Calculated properties

According to PET-MAD-S 1.6 (machine-learned potential), hexagonal BaCuIn (space group P-6m2) has a C44 of 16.98 GPa, a ν_VRH of 0.396, a vL (polycrystal) of 2.890 km/s, a S-wave velocity of the polycrystalline material of 1.197 km/s and an elastic-constant Debye temperature TD of 129.7 K.
According to SevenNet-0 (machine-learned potential), Al2GaPO7 (space group Cm) has a Voigt–Reuss–Hill shear modulus of 68.05 GPa, a Hill Young's modulus EH of 178.4 GPa, a frequency of the highest optical mode at Γ in the computed cell of 1112 cm^-1, an excess enthalpy over a mechanical mixture of R3m Al3PO7 and R3m Ga3PO7 of -0.904 meV atom⁻¹, a ν_VRH of 0.311 and a vL (polycrystal) of 8.145 km/s.
At the r2SCAN meta-GGA level, trigonal AgCsF6Hf (space group P312) shows a V/N of 22 Å3/atom.
At the v2-sregTM level, γ′-gallium selenide shows a computed VBM–CBM gap of 1.2 eV. In the lab, GaSe (phase not stated) shows a band gap of 2.02 eV.
At the r2SCAN meta-GGA level, triclinic ordered Ba3In2As0.5P3.5 (space group P1) shows a computed VBM–CBM gap of 1.5 eV.
At the r2SCAN meta-GGA level, SrBi2O6 (space group P-31m) (at 6 GPa) (remark: without LO-TO splitting) shows a highest phonon wavenumber at q = 0 (without LO–TO splitting) of 612 cm^-1.
According to rVV10+U, tetragonal Ba3Ca2Eu3Mg4 (space group I4/mmm) (remark: not the ground state) has a magnetization M of 1.8 μB/atom.
According to HISS, trigonal Al5InP3Sb3 (space group P3m1) has a computed minimum vertical band gap of 0.558 eV.
According to r2SCAN meta-GGA, SnGe5Se5Te (space group P3m1) has an average electron effective mass of 0.25 m_0.
According to HSE06 hybrid DFT, hexagonal ordered Ba0.75Sr0.25GaSi (space group P-6m2) (uniaxial [0001] strain of -2.25%) has a computed VBM–CBM gap of 0.0 eV.
According to HSE06 hybrid DFT, rhombohedral AlH6Ti (space group R-3) has a V/N of 8 Å3/atom.
At the DFT-LDA level, orthorhombic ordered Cs0.5Rb0.5K0.75Na0.25S (space group Fmm2) shows a directionally averaged hole effective mass (harmonic mean) of 1.520 m_0 and an excess enthalpy over a mechanical mixture of P4mm CsRbNa2S2 and P4mm CsRbK2S2 of 10.58 meV atom⁻¹.
According to LAK, Ni2Al (space group Cmc21) has a computed VBM–CBM gap of 0.0 eV.
At the r2SCAN meta-GGA level, tetragonal O8Pb4SiSn2 (space group I-4m2) shows an average electron effective mass of 0.48 m_0.
At the MACE-MPA-0+D3(BJ) (machine-learned potential) level, MgHgZn3S3Te2 (space group Cm) shows a Voigt–Reuss–Hill shear modulus of 15.94 GPa, a Hill Young's modulus EH of 43.52 GPa, a ν_VRH of 0.365, a vL (polycrystal) of 3.779 km/s, a S-wave velocity of the polycrystalline material of 1.744 km/s and an elastic-constant Debye temperature TD of 201.5 K.
According to HSE06 hybrid DFT, orthorhombic CdPb2S4Sn (space group Pmm2) (remark: doubtful: it includes the strain energy of another functional's geometry) has a formation energy from the elements of -0.5 eV atom⁻¹.
At the DFT (PBEsol) level, tetragonal ordered Hg0.2Zn0.8Te0.8S0.2 (space group I-4) (remark: without LO-TO splitting) shows a highest phonon wavenumber at q = 0 (without LO–TO splitting) of 283 cm^-1.
At the DFT-LDA level, NbCdI4 (space group C2/m) shows a density of electronic states g(E) within roughly 0.2 eV on either side of the Fermi level of 0.682 states/eV per atom.
At the AM05 level, tetragonal Fe5MnP (space group P4/mmm) (remark: doubtful: it includes the strain energy of another functional's geometry) shows a formation energy from the elements of -0.2 eV atom⁻¹.
At the DD-RSH-CAM level, orthorhombic Cl4SSc4Se3 (space group Fmm2) shows a computed minimum vertical band gap of 3.220 eV.
According to DFT (PBEsol), triclinic ordered GaAlSTe1.5Se0.5 (space group P1) has an average ε∞ of 7.702 and a long-wavelength index of refraction (isotropic average) of 2.775.
According to DFT (PBEsol), GaPbIO6 (space group P312) has a computed minimum vertical band gap of 1.996 eV.
According to r²SCAN0, Hg3SSe2 (space group I-4m2) (on the lattice of Cd3SSe2) (remark: doubtful: the run may have ended in a false, metastable or unconverged electronic or spin state) has a computed VBM–CBM gap of 0.2 eV.
According to r2SCAN meta-GGA, rhombohedral CGaTa2 (space group R3m) has a softest optical mode frequency at q = 0 (negative if unstable) of 110.3 cm^-1.